Computed values

## amorphous Ge21Sb13Te66
r²SCAN+rVV10 results
remark: a learned potential made the glass; this method failed its lab check; its conductivities tend to be low
κ at 300 K in the Allen-Feldman model: 0.140 W/(m K)
heat diffusivity at 300 K: 0.119 mm²/s

## a-Se0.64In0.2Ge0.1As0.06
r²SCAN+rVV10 results
remark: a learned potential made the glass; this method failed its lab check; its conductivities tend to be low
κ at 300 K in the Allen-Feldman model: 0.173 W/(m K)
heat diffusivity at 300 K: 0.125 mm²/s

## a-Zn0.51Ga0.49O1.25
r²SCAN+rVV10 results
remark: a learned potential made the glass; this method failed its lab check; its conductivities tend to be low
κ at 300 K in the Allen-Feldman model: 0.799 W/(m K)
heat diffusivity at 300 K: 0.305 mm²/s

## amorphous silicon oxynitride (N/(N+O) = 0.5)
r²SCAN+rVV10 results
remark: a learned potential made the glass; this method failed its lab check; its conductivities tend to be low
κ at 300 K in the Allen-Feldman model: 1.13 W/(m K)
heat diffusivity at 300 K: 0.596 mm²/s

## amorphous silicon calcium oxynitride (Ca/(Si+Ca) = 0.49, N/(N+O) = 0.39)
r²SCAN+rVV10 results
remark: a learned potential made the glass; this method failed its lab check; its conductivities tend to be low
κ at 300 K in the Allen-Feldman model: 0.914 W/(m K)
heat diffusivity at 300 K: 0.434 mm²/s

## amorphous Zr62Hf38 oxynitride with 38% N
r²SCAN+rVV10 results
remark: a learned potential made the glass; this method failed its lab check; its conductivities tend to be low
κ at 300 K in the Allen-Feldman model: 0.902 W/(m K)
heat diffusivity at 300 K: 0.371 mm²/s

## a-In0.74Hf0.21Sn0.05O1.63
r²SCAN+rVV10 results
remark: a learned potential made the glass; this method failed its lab check; its conductivities tend to be low
κ at 300 K in the Allen-Feldman model: 0.797 W/(m K)
heat diffusivity at 300 K: 0.323 mm²/s

## amorphous Ge2Sb2Te5
r²SCAN+rVV10 results
remark: a learned potential made the glass; this method failed its lab check; its conductivities tend to be low
κ at 300 K in the Allen-Feldman model: 0.160 W/(m K)
heat diffusivity at 300 K: 0.132 mm²/s

## amorphous Sb36Te42Se22
r²SCAN+rVV10 results
remark: a learned potential made the glass; this method failed its lab check; its conductivities tend to be low
κ at 300 K in the Allen-Feldman model: 0.164 W/(m K)
heat diffusivity at 300 K: 0.138 mm²/s

## amorphous As17Te83
r²SCAN+rVV10 results
remark: a learned potential made the glass; this method failed its lab check; its conductivities tend to be low
κ at 300 K in the Allen-Feldman model: 0.132 W/(m K)
heat diffusivity at 300 K: 0.115 mm²/s

## a-Ti0.64Y0.36O1.82
r²SCAN+rVV10 results
remark: a learned potential made the glass; this method failed its lab check; its conductivities tend to be low
κ at 300 K in the Allen-Feldman model: 1.06 W/(m K)
heat diffusivity at 300 K: 0.411 mm²/s

## a-Ge0.49Te0.32In0.19
r²SCAN+rVV10 results
remark: a learned potential made the glass; this method failed its lab check; its conductivities tend to be low
κ at 300 K in the Allen-Feldman model: 0.195 W/(m K)
heat diffusivity at 300 K: 0.139 mm²/s

## amorphous Ti63Hf37 oxide
r²SCAN+rVV10 results
remark: a learned potential made the glass; this method failed its lab check; its conductivities tend to be low
κ at 300 K in the Allen-Feldman model: 0.964 W/(m K)
heat diffusivity at 300 K: 0.368 mm²/s

## amorphous In11Ag7Se52Te30
r²SCAN+rVV10 results
remark: a learned potential made the glass; this method failed its lab check; its conductivities tend to be low
κ at 300 K in the Allen-Feldman model: 0.157 W/(m K)
heat diffusivity at 300 K: 0.117 mm²/s

## amorphous Zn42Sn27W18Si13 oxide
r²SCAN+rVV10 results
remark: a learned potential made the glass; this method failed its lab check; its conductivities tend to be low
κ at 300 K in the Allen-Feldman model: 0.610 W/(m K)
heat diffusivity at 300 K: 0.263 mm²/s

## amorphous Hf84Mg16 oxynitride with 49% N
r²SCAN+rVV10 results
remark: a learned potential made the glass; this method failed its lab check; its conductivities tend to be low
κ at 300 K in the Allen-Feldman model: 0.785 W/(m K)
heat diffusivity at 300 K: 0.317 mm²/s

## a-Si0.7Ge0.2Sr0.1O1.9
r²SCAN+rVV10 results
remark: a learned potential made the glass; this method failed its lab check; its conductivities tend to be low
κ at 300 K in the Allen-Feldman model: 0.743 W/(m K)
heat diffusivity at 300 K: 0.419 mm²/s

## a-Se-As (30 at.% As, balance Se)
r²SCAN+rVV10 results
remark: a learned potential made the glass; this method failed its lab check; its conductivities tend to be low
κ at 300 K in the Allen-Feldman model: 0.142 W/(m K)
heat diffusivity at 300 K: 0.106 mm²/s

## a-Zr0.6Mg0.4O1.6
r²SCAN+rVV10 results
remark: a learned potential made the glass; this method failed its lab check; its conductivities tend to be low
κ at 300 K in the Allen-Feldman model: 1.11 W/(m K)
heat diffusivity at 300 K: 0.426 mm²/s

## a-Si-N (15 at.% N, balance Si, 2.255 g/cm3)
r²SCAN+rVV10 results
remark: a learned potential made the glass; this method failed its lab check; its conductivities tend to be low
κ at 300 K in the Allen-Feldman model: 0.744 W/(m K)
heat diffusivity at 300 K: 0.448 mm²/s

## a-Se0.38Ge0.35Te0.27
r²SCAN+rVV10 results
remark: a learned potential made the glass; this method failed its lab check; its conductivities tend to be low
κ at 300 K in the Allen-Feldman model: 0.139 W/(m K)
heat diffusivity at 300 K: 0.111 mm²/s

## amorphous C90Si10 at 2.062 g/cm³
r²SCAN+rVV10 results
remark: a learned potential made the glass; this method failed its lab check; its conductivities tend to be low
κ at 300 K in the Allen-Feldman model: 1.41 W/(m K)
heat diffusivity at 300 K: 0.887 mm²/s

## a-Se0.29Te0.27S0.26Ge0.18
r²SCAN+rVV10 results
remark: a learned potential made the glass; this method failed its lab check; its conductivities tend to be low
κ at 300 K in the Allen-Feldman model: 0.136 W/(m K)
heat diffusivity at 300 K: 0.109 mm²/s

## a-Se0.48As0.24Ga0.14Sb0.14
r²SCAN+rVV10 results
remark: a learned potential made the glass; this method failed its lab check; its conductivities tend to be low
κ at 300 K in the Allen-Feldman model: 0.168 W/(m K)
heat diffusivity at 300 K: 0.120 mm²/s

## amorphous silicon-hydrogen (88 at.% Si and 12 at.% H, 2.144 g/cm3)
r²SCAN+rVV10 results
remark: a learned potential made the glass; this method failed its lab check; its conductivities tend to be low
κ at 300 K in the Allen-Feldman model: 0.615 W/(m K)
heat diffusivity at 300 K: 0.377 mm²/s

## amorphous Si69P21Sr10 oxide
r²SCAN+rVV10 results
remark: a learned potential made the glass; the cells have voids; this method failed its lab check; its conductivities tend to be low
κ at 300 K in the Allen-Feldman model: 0.753 W/(m K)
heat diffusivity at 300 K: 0.434 mm²/s

## a-Se0.87Te0.08Sb0.05
r²SCAN+rVV10 results
remark: a learned potential made the glass; this method failed its lab check; its conductivities tend to be low
κ at 300 K in the Allen-Feldman model: 0.133 W/(m K)
heat diffusivity at 300 K: 0.105 mm²/s

## amorphous Si49Y30Al21 oxynitride with 18% N
r²SCAN+rVV10 results
remark: a learned potential made the glass; this method failed its lab check; its conductivities tend to be low
κ at 300 K in the Allen-Feldman model: 0.867 W/(m K)
heat diffusivity at 300 K: 0.409 mm²/s

## a-InSnOx (In:Sn = 91:9)
r²SCAN+rVV10 results
remark: a learned potential made the glass; this method failed its lab check; its conductivities tend to be low
κ at 300 K in the Allen-Feldman model: 0.822 W/(m K)
heat diffusivity at 300 K: 0.331 mm²/s

## a-Zn0.79Ga0.21O1.1
r²SCAN+rVV10 results
remark: a learned potential made the glass; this method failed its lab check; its conductivities tend to be low
κ at 300 K in the Allen-Feldman model: 0.743 W/(m K)
heat diffusivity at 300 K: 0.282 mm²/s

## a-Ti0.8Zr0.2Ox
r²SCAN+rVV10 results
remark: a learned potential made the glass; this method failed its lab check; its conductivities tend to be low
κ at 300 K in the Allen-Feldman model: 1.16 W/(m K)
heat diffusivity at 300 K: 0.438 mm²/s

## a-Ta0.88Si0.12O2.44
r²SCAN+rVV10 results
remark: a learned potential made the glass; this method failed its lab check; its conductivities tend to be low
κ at 300 K in the Allen-Feldman model: 0.641 W/(m K)
heat diffusivity at 300 K: 0.306 mm²/s